DFT results

* Zr at the Σ13 (320)[001] STGB in fcc Cu, 1 solute atom per 0.69 nm²: RPBE (remark: the same calculation in r2SCAN missed its lab check) energy change on moving the solute from a substitutional site in bulk Cu to the most stable segregation site -1.04 eV